First-principles data

| compound | space group | system | functional | remark | result | measured |
|---|---|---|---|---|---|---|
| bcc Fe | Im-3m, cubic | (001) face, 12.5 Å film | PBEsol | - | theoretical electronic band gap 0.00 eV | bulk Fe (Im-3m): band gap 0 eV (a metal, no gap) |
| ordered Mg0.25Zn0.75S | P3m1, trigonal | - | PBE | - | unit cell dimension a 3.892 Å; c 12.75 Å | - |
| CdSe | Fm-3m, cubic | - | AM05 | - | ⟨vF⟩ 4.262 10⁵ m/s | - |
| CdAl2 | Immm, orthorhombic | - | RPBE | doubtful: it relaxed to a cell whose proportions differ from the given one's by over 8%; without LO-TO splitting | highest Γ-point phonon frequency 270 cm⁻¹ | - |
| NiCu6 | - | (001)-cut slab, about 8 Å thick ({311} on the underlying cubic axes) | PBEsol | - | unit cell dimension a 2.510 Å; length of lattice vector b 8.320 Å; mean nearest-neighbour distance 2.469 Å; thickness between the outermost atoms 6.286 Å | - |
| NaZn13 | Fm-3c | neutral Zn vacancy (10-fold site), 28-atom cell | PBEsol | - | mean radial displacement of the defect's first coordination shell (positive outward) -0.066 Å; maximum atomic displacement in the host lattice 0.164 Å | - |
| L10 PdAu | P4/mmm | (110) surface, 12.0 Å film | PBEsol | - | mean nearest-neighbour distance 2.798 Å; film thickness (nucleus to nucleus) 10.02 Å; minimum interatomic distance 2.780 Å | - |
| MoSSe | Cm, monoclinic | freestanding sheet, 1 layer | r2SCAN+rVV10 | - | ionization potential 5.84 eV | - |
| YInCl2 | R3m, rhombohedral | freestanding sheet, 3 layers | LDA | - | theoretical electronic band gap 0.00 eV | - |
| Co2Al3 | C2/m, monoclinic | (100) face, 7.4 Å film | r2SCAN | doubtful: the cells may differ in a second way, such as a distortion that only some of them made, so their differences needn't come from the stated change | average DOS within approximately ±0.2 eV of the Fermi level 0.529 states/eV per atom | - |
| InAl2P3 | Imm2, orthorhombic | neutral Al-site vacancy, 30-atom cell | PBEsol | - | mean radial displacement of the defect's first coordination shell (positive outward) -0.179 Å; maximum atomic displacement in the host lattice 0.257 Å | - |
| KInTe2 | I4/mcm, tetragonal | (101) face, 5.7 Å film | PBE | - | EA 2.66 eV | - |
| InGa2P3 | P6_3mc, hexagonal | neutral Ga-site vacancy (site 1 of 2), 36-atom cell, from the pure elements | PET-MAD-S 1.6 (machine-learned potential) | - | E_form 4.65 eV | - |
| wurtzite HgSe | P63mc | (11-20) surface, 10.9 Å film | PBE | - | EA 4.74 eV | - |
| ordered Mg0.25Zn0.75O | P3m1, trigonal | Li atom occupying a Mg lattice site, 1 in 4 | MACE-MPA-0 (machine-learned potential) | - | substitution energy E_sub 2.10 eV | - |
| Hf2CN | R-3m | - | PBEsol | - | unit cell dimension a 3.218 Å; c 15.78 Å | - |